First-principles data

r2SCAN+rVV10 run on K₄Ru₂OCl₁₀ in I4/mmm finished: bulk over shear modulus = 1.75, longitudinal sound speed = 3.57 km/s, transverse sound speed = 2.04 km/s, mean sound speed = 2.26 km/s, Debye temperature = 231 K, minimum lattice thermal conductivity = 0.50 W/(m K)
r²SCAN run on Zr₂TiAuC in P4/mmm (remark: metallic, and in good metals electrons carry most of the heat) finished: bulk over shear modulus = 1.59, longitudinal sound speed = 5.95 km/s, transverse sound speed = 3.48 km/s, mean sound speed = 3.86 km/s, Debye temperature = 446 K, minimum lattice thermal conductivity = 1.1 W/(m K)